First-principles data

According to HSE06+SOC, InAlP (In content 93.75%)/In0.3125Al0.6875As0.875P0.125, (001) orientation, at the in-plane lattice constant of In0.8125Al0.1875P has a barrier height for electrons going from In0.9375Al0.0625P to In0.3125Al0.6875As0.875P0.125 of 0.431 eV, a barrier height for holes going from In0.9375Al0.0625P to In0.3125Al0.6875As0.875P0.125 of -0.086 eV, a computed energy gap of In0.9375Al0.0625P of 1.541 eV and a computed energy gap of In0.3125Al0.6875As0.875P0.125 of 1.887 eV.